Simulation summary

| compound | case | theory | remark | mean ICOHP in the unmodified structure for the back bonds to Ni that remain intact when surface Si binds 1 added O and is lifted [eV] | mean post-modification ICOHP of the unbroken back bonds to nickel for a lifted surface silicon atom bonded to 1 of the added oxygen atoms [eV] |
|---|---|---|---|---|---|
| NiSi(010) (Pnma, b < a and b < c) with 10.6 O atoms per nm² adsorbed on the clean surface | A = 1.13 nm² per surface cell | r²SCAN+rVV10 | a rebuilt layer, which a real surface needn't reach; from a provisional projection; the starting surface has a lower form | -1.91 | -2.26 |